Simulation summary

Q: What does PBEsol give for monoclinic Be2ZnCdO4 in Pm, no. 6 (-1.5% uniaxial strain along [100])?
A: The lattice constant a is 4.639 Å, the lattice constant b is 2.937 Å, the lattice constant c is 5.692 Å, the density is 5.564 g/cm³, the mean distance to the nearest neighbour is 1.745 Å and the shortest distance from Be to its first shell of neighbours is 1.574 Å.